Simulation summary

When the bond scission of adsorbed CHCHCHCH that gives CHCHCHC* and H* on ruthenium (0001) is calculated with rev-vdW-DF2 (remark: not checked against measurements), the energy change of the surface reaction, each species adsorbed on its own is -0.36 eV.

We ran RPBE//rev-vdW-DF2 on the reaction MoCp2Cl2* + Si* → MoCp2Cl* + SiCl* on Mo(110) (remark: this method puts whole depositions too far uphill) and found that its energy change of the surface reaction, each species adsorbed on its own is -2.06 eV.